First-principles data

compound	symmetry	system	method	remark	surface energy γ [J m-2]
MgY2GeO6	R-3	(11-20) surface, 8.1 Å film	DFT-HSE06	-	1.13
(100) ordered Sn<sub>0.5</sub>Ge<sub>0.5</sub>O<sub>2</sub> surface	I4<sub>1</sub>md	9.8 Å thick film	TM	doubtful: it includes the strain energy of another functional's geometry	1.21
BaCa6	R-3	(10-10) surface, 4.7 Å film	PET-MAD-S 1.6 (machine-learned potential)	-	0.50
Ag4Cu	P4/mmm	(110) surface, 4.0 Å film	r2SCAN+D3(BJ)	-	1.41
(010) Lu<sub>2</sub>Pt surface	Pnma	9.2 Å thick film	r2SCAN+SOC	doubtful: it includes the strain energy of another functional's geometry	1.28
LiTaCoAl	F-43m	(110) surface, 8.3 Å film	DFT-PBEsol	-	2.34
BeTl2GeTe4	I-42m	(001) surface, 13.1 Å film	DFT-PBEsol	-	0.56
(10-10) Ti<sub>4</sub>Ru surface	R-3m	5.1 Å thick film	HSE03	doubtful: it includes the strain energy of another functional's geometry	2.51